Simulation summary

According to r2SCAN meta-GGA, L12 NdPt3 has a formation energy of -0.91 eV per atom.